Calculated properties

With r2SCAN, we obtain for HfSi₃C₄ (P4̄m2, no. 115) (remark: doubtful) a static relative permittivity of 12.9.
With PBEsol, we obtain for Cs3RbS2 (P-4m2) (at 1 GPa) a static relative permittivity of 6.7.
Experiment gives unstrained NaNbO3 (perovskite, Pbcm) a static permittivity of 350. Calculations on ilmenite-type NaNbO3 (R-3) (-2% biaxial strain in the (0001) plane) with r2SCAN yield a static relative permittivity of 13.6.
Calculations on Zn₄S₂SeTe (I4̄, no. 82) with PBEsol yield a static relative permittivity of 10.3.
Calculations on Lu₂Hf₂O₅Se₂ (I4/mmm, no. 139) with r2SCAN+D3(BJ) yield a static relative permittivity of 16.4.
With r2SCAN, we obtain for La₄Se₅S (P1̄, no. 2) a static relative permittivity of 17.9.
In the lab, unstrained AlNbO4 (C2/m) shows a static permittivity of 12 (ceramic, at microwave frequency). Calculations on monoclinic aluminum niobate (C2/m, no. 12) ((001) biaxial strain, ε∥ = +2%, ε⊥ = 0) with r2SCAN yield a static relative permittivity of 14.5.
Calculations on Ga2TeS2 (I41md) with PBEsol yield a static relative permittivity of 9.6.
Experimentally, unstrained Bi2SiO5 (orthorhombic, Cmc21) has a static permittivity of 30. Calculations on orthorhombic bismuth metasilicate (Cmc2₁, no. 36) (-3% [100] uniaxial strain, lateral dimensions fixed) with PBEsol yield a static relative permittivity of 31.5.
Measurements on unstrained GaN (zincblende, F-43m) find a static permittivity of 9.4 (300 K). Calculations on zinc-blende gallium nitride (F4̄3m, no. 216) (shear strain of +3% between the [110] and [001] directions) with PBEsol yield a static relative permittivity of 10.5.
Calculations on CsBeBrCl2 (Cc) (+1.2% uniaxial strain along [100]) with r2SCAN yield a static relative permittivity of 5.2.
With r2SCAN, we obtain for SrPdO₃ (C2/m, no. 12) ((010) biaxial strain, ε∥ = +2%, ε⊥ = 0) a static relative permittivity of 19.7.
Experiment gives KIO3 (P1) a static permittivity of 10 (293 K, at 100 kHz). With PBEsol, we obtain for KIO₃ (potassium iodate) (R3c, no. 161) a static relative permittivity of 10.1.
Calculations on CsLiZnTe₂ (P3m1, no. 156) with PBEsol (remark: doubtful) yield a static relative permittivity of 10.6.
Calculations on BaTeI (Immm, no. 71) with r2SCAN yield a static relative permittivity of 7.5.
Calculations on CdHgZn₂S₄ (Cm, no. 8) (under uniaxial strain of +1.5% in the [010] direction) with PBEsol (remark: doubtful) yield a static relative permittivity of 11.5.
Calculations on CsRbNaAlH₆ (F4̄3m, no. 216) ((001) biaxial strain, ε = -0.5%) with PBEsol yield a static relative permittivity of 8.6.
Calculations on MgBiS₂I (C2/m, no. 12) with r2SCAN (remark: doubtful: differences from other cells or methods may come from unequal k-meshes, smearings or other settings) yield a static relative permittivity of 25.2.
With r2SCAN, we obtain for Ca₂ThTe₂S₂ (Cmmm, no. 65) a static relative permittivity of 14.4.
With r2SCAN, we obtain for K₆B₂As₃P (P1, no. 1) a static relative permittivity of 8.7.
With PBEsol, we obtain for K₄IBrCl₂F₄ (Amm2, no. 38) ((001) biaxial strain, ε = -4.5%) a static relative permittivity of 6.6.
Calculations on Ca4Al3GaO10 (C2/m) with PBEsol yield a static relative permittivity of 11.8.
As measured, Mg2SiO4 (forsterite, Pnma) has a static permittivity of 6.2 (at 1 MHz). Calculations on Mg2SiO4 (P-3m1) with r2SCAN+D3(BJ) yield a static relative permittivity of 7.2.
With PBEsol, we obtain for Ba₄SSe₃ (Pmmm, no. 47) a static relative permittivity of 14.4.
Calculations on Cu₂CdCl₄ (P4̄2m, no. 111) with PBEsol (remark: doubtful) yield a static relative permittivity of 7.8.
With PBEsol, we obtain for Na₃WO₃F₃ (R3, no. 146) (+2.4% [0001] uniaxial strain, lateral dimensions fixed) a static relative permittivity of 6.7.
With PBEsol, we obtain for K2TlAsBr6 (R3) a static relative permittivity of 19.9.
With r2SCAN, we obtain for MgAu₂SiSe₄ (Pmn2₁, no. 31) a static relative permittivity of 10.7.
Calculations on MgZn₄S₃Se₂ (R3m, no. 160) (under uniaxial strain of +3.6% in the [11̄00] direction) with PBEsol yield a static relative permittivity of 9.3.
Calculations on MgZrIrTl (F-43m) with PBEsol (remark: doubtful) yield a static relative permittivity of 38.7.
Calculations on 2H-BaNiO3 (P63/mmc) (-1.5% biaxial strain in the (10-10) plane) with r2SCAN yield a static relative permittivity of 23.4.
With PBEsol, we obtain for K₄IClBr₂ (I4̄, no. 82) ((001) biaxial strain, ε = +2.25%) a static relative permittivity of 3.6.